Computed values

| crystal | space group | case | functional | remark | result |
|---|---|---|---|---|---|
| C14H8O2 | P21/c | at 1.5 GPa | HSE06+D3 | - | theoretical Eg 3.04 eV |
| Hf2Co3Ge | P63/mmc | - | HSE06 | doubtful: it includes the strain energy of another functional's geometry | enthalpy of formation -0.18 eV/atom |